Within RPBE on r²SCAN+rVV10 geometries, the short-circuited MoN/wz-ZnO/MoN heterostructure (Mo-terminated electrodes, all layers (0001)-oriented) (8 cation planes thick, NiAs-type MoN strained to fit the film, single domain) (remark: the same calculation in r2SCAN+rVV10 missed its lab check; an interface reacted; a band edge is near the Fermi level in r2SCAN+rVV10, so carriers may spill into the film; includes any change in the interface's bonding) is found to have a change in the electron barrier on polarization switching (pointing away from the electrode minus toward it) of 0.28 eV.
Within PBEsol on r²SCAN+rVV10 geometries, a shorted capacitor of wurtzite AlN (0001) between Ru(0001) electrodes (8 cation planes thick, hcp Ru strained to fit the film, abrupt single-domain model, with 1/3 H added for each outermost cation at its top interface, at the bottom electrode) (remark: the same calculation in r2SCAN+rVV10 missed its lab check; sensitive to the k-mesh; includes any change in the interface's bonding) is found to have a change in the electron barrier on polarization switching (pointing away from the electrode minus toward it) of -0.24 eV.
the short-circuited Mo(110)/Pca2_1-ZrO₂(001)/Mo(110) heterostructure (8 cation planes thick, bcc Mo strained to fit the film, abrupt single-domain model, polarization counted from cubic fluorite, with 1/2 H added for each outermost cation at its top interface, at the bottom electrode) was studied in TASK on r²SCAN+rVV10 geometries (remark: the same calculation in r2SCAN+rVV10 missed its lab check; includes any change in the interface's bonding), where its change in the electron barrier on polarization switching (pointing away from the electrode minus toward it) equals 0.03 eV.
a shorted capacitor of polar (Pca21) HfO2 (001) between W(110) electrodes (8 cation planes thick, bcc W strained to fit the film, abrupt single-domain model, polarization counted from cubic fluorite, with 1/2 O removed for each outermost cation at its top interface, at the bottom electrode) was studied in r²SCAN+rVV10 (remark: this method missed its lab check; includes any change in the interface's bonding), where its change in the electron barrier on polarization switching (pointing away from the electrode minus toward it) equals -0.66 eV and its effective screening length equals -0.053 Å.
Within PBEsol on r²SCAN+rVV10 geometries, the WN/o-Hf₀.₅Zr₀.₅O₂/WN stack in short circuit ((001)-oriented Pca2_1 film, N-terminated (0001) electrodes) (8 cation planes thick, ordered alloy, NiAs-type WN strained to fit the film, abrupt single-domain model, polarization counted from cubic fluorite) (remark: the same calculation in r2SCAN+rVV10 missed its lab check; the electrode is strained by up to 7.2%; the relaxation didn't fully converge; an electrode reconstructed; includes any change in the interface's bonding) is found to have a change in the electron barrier on polarization switching (pointing away from the electrode minus toward it) of -1.81 eV.
a shorted capacitor of polar (Pca21) HfO2 (001) between Ti-ended TiN(111) electrodes (8 cation planes thick, rock-salt TiN strained to fit the film, abrupt single-domain model, polarization counted from cubic fluorite, with 1 O added for each outermost cation at its top interface, at the top electrode) was studied in PBEsol with a finer k-mesh on r²SCAN+rVV10 geometries (remark: the same calculation in r2SCAN+rVV10 missed its lab check; includes any change in the interface's bonding), where its change in the electron barrier on polarization switching (pointing away from the electrode minus toward it) equals 0.62 eV.
Within spin-polarized r²SCAN+rVV10 on geometries relaxed without spin, a shorted capacitor of polar (Pca21) Hf0.5Zr0.5O2 (001) on Ti-ended TiN(111) and under Au(111) (8 cation planes thick, ordered alloy, rock-salt TiN and fcc Au strained to fit the film, abrupt single-domain model, polarization counted from cubic fluorite, at the bottom electrode) (remark: the same calculation in r2SCAN+rVV10 missed its lab check; an electrode reconstructed; includes any change in the interface's bonding) is found to have a change in the electron barrier on polarization switching (pointing away from the electrode minus toward it) of 0.92 eV.
Within TASK on r²SCAN+rVV10 geometries, a shorted capacitor of polar (Pca21) ZrO2 (001) between Nb(110) electrodes (8 cation planes thick, bcc Nb strained to fit the film, abrupt single-domain model, polarization counted from cubic fluorite) (remark: the same calculation in r2SCAN+rVV10 missed its lab check; includes any change in the interface's bonding) is found to have a change in the electron barrier on polarization switching (pointing away from the electrode minus toward it) of 0.29 eV.
Within PBEsol on r²SCAN+rVV10 geometries, a shorted capacitor of wurtzite Zn0.67Mg0.33O (0001) between W-ended WN(0001) electrodes (8 cation planes thick, ordered alloy with zigzag chains of the rarer cation, NiAs-type WN strained to fit the film, single domain) (remark: the same calculation in r2SCAN+rVV10 missed its lab check; an interface reacted; carriers spilled into the film in r2SCAN+rVV10, so barriers and fields reflect a pinned band edge, not the interface; includes any change in the interface's bonding) is found to have a change in the electron barrier on polarization switching (pointing away from the electrode minus toward it) of 0.16 eV.
a shorted capacitor of wurtzite Zn0.67Mg0.33O (0001) between Si-ended NiSi2(111) electrodes (8 cation planes thick, ordered alloy with zigzag chains of the rarer cation, fluorite-type NiSi2 strained to fit the film, abrupt single-domain model) was studied in PBEsol with a finer k-mesh on r²SCAN+rVV10 geometries (remark: the same calculation in r2SCAN+rVV10 missed its lab check; carriers spilled into the film in r2SCAN+rVV10, so barriers and fields reflect a pinned band edge, not the interface; includes any change in the interface's bonding), where its change in the electron barrier on polarization switching (pointing away from the electrode minus toward it) equals 0.04 eV.
Within PBEsol on r²SCAN+rVV10 geometries, the TiN/o-Hf₀.₅Zr₀.₅O₂/TiN stack in short circuit ((001)-oriented Pca2_1 film, N-terminated (111) electrodes) (10 cation planes thick, ordered alloy, rock-salt TiN strained to fit the film, abrupt single-domain model, polarization counted from cubic fluorite) (remark: the same calculation in r2SCAN+rVV10 missed its lab check; an electrode reconstructed; includes any change in the interface's bonding) is found to have a change in the electron barrier on polarization switching (pointing away from the electrode minus toward it) of -1.55 eV.
tetragonal (P4mm) KNbO₃(001) sandwiched between short-circuited Fe(001) electrodes (17 cation planes thick, ending in KO, bcc Fe strained to fit the film, abrupt single-domain model) was studied in RPBE on r²SCAN+rVV10 geometries (remark: the same calculation in r2SCAN+rVV10 missed its lab check; sensitive to the k-mesh; carriers spilled into the film in r2SCAN+rVV10, so barriers and fields reflect a pinned band edge, not the interface; includes any change in the interface's bonding), where its change in the electron barrier on polarization switching (pointing away from the electrode minus toward it) equals 0.77 eV.
Within PBEsol with a finer k-mesh on r²SCAN+rVV10 geometries, a wurtzite Al₀.₇₅Y₀.₂₅N(0001) capacitor with Hf(0001) electrodes under short-circuit boundary conditions (8 cation planes thick, ordered alloy with zigzag chains of the rarer cation, hcp Hf strained to fit the film, single domain) (remark: the same calculation in r2SCAN+rVV10 missed its lab check; the electrode is strained by up to 5.0%; an interface reacted; a band edge may be pinned at the Fermi level; includes any change in the interface's bonding) is found to have a change in the electron barrier on polarization switching (pointing away from the electrode minus toward it) of -0.57 eV.
the short-circuited W(110)/Pca2_1-Hf₀.₅Zr₀.₅O₂(001)/W(110) heterostructure (8 cation planes thick, ordered alloy, bcc W strained to fit the film, abrupt single-domain model, polarization counted from cubic fluorite, with Mo in place of the metal of the electrode's first plane at its top interface, at the bottom electrode) was studied in LDA on r²SCAN+rVV10 geometries (remark: the same calculation in r2SCAN+rVV10 missed its lab check; includes any change in the interface's bonding), where its change in the electron barrier on polarization switching (pointing away from the electrode minus toward it) equals -0.47 eV.
the short-circuited MoN/wz-Al₀.₈₆B₀.₁₄N/MoN heterostructure (N-terminated electrodes, all layers (0001)-oriented) (8 cation planes thick, ordered alloy with zigzag chains of the rarer cation, NiAs-type MoN strained to fit the film, abrupt single-domain model) was studied in r²SCAN+rVV10 (remark: this method missed its lab check; the electrode is strained by up to 6.4%; an electrode reconstructed; sensitive to spin; includes any change in the interface's bonding), where its change in the electron barrier on polarization switching (pointing away from the electrode minus toward it) equals 1.52 eV and its effective screening length equals 0.052 Å.
Within r²SCAN+rVV10, an IrAl(001)/PbZr₀.₅Ti₀.₅O₃(001)/IrAl(001) capacitor (P4mm film, Ir-terminated electrodes) under short-circuit boundary conditions (17 cation planes thick, ending in (Zr,Ti)O2, ordered alloy, CsCl-type IrAl strained to fit the film, abrupt single-domain model) (remark: this method missed its lab check; the electrode is strained by up to 5.7%; sensitive to the k-mesh; carriers spilled into the film in r2SCAN+rVV10, so barriers and fields reflect a pinned band edge, not the interface; includes any change in the interface's bonding) is found to have a change in the electron barrier on polarization switching (pointing away from the electrode minus toward it) of 1.38 eV and an effective screening length of 0.084 Å.